Calculations on Hf1 S3 Sn1 Te1 (P3m1, no. 156) (keeping the SnPtS3Te lattice) with r2SCAN+rVV10 yield an average DOS within approximately ±0.2 eV of the Fermi level of 0.238 states/eV per atom.